theta-Al2O3, F–vacancy complex (F_O–V_O), charge 0, spin 1/2, on the O site with 3 Al at a mean 1.83 Å and the O site with 3 Al at a mean 1.79 Å, about C1 symmetry, nucleus: Al with 2 O at 1.82 to 1.85 Å and 1 Al at 2.46 Å, with the most spin by r2SCAN on HSE06 geometries (remark: the isotropic part lacks core polarization) => isotropic ²⁷Al HFCC 37.8 MHz, ²⁷Al anisotropic hyperfine constant b (A∥ = a + 2b) 33.4 MHz
AlN, Ca–Ca complex (Ca_Al–Ca_Al), charge 0, spin 1, about C1 symmetry, nucleus: Al with 4 N at 1.85 to 1.90 Å, 3.45 Å from the atom with the most spin by PBEsol on HSE06 geometries (remark: the isotropic part lacks core polarization) => isotropic ²⁷Al HFCC -10.6 MHz, ²⁷Al anisotropic hyperfine constant b (A∥ = a + 2b) 0.26 MHz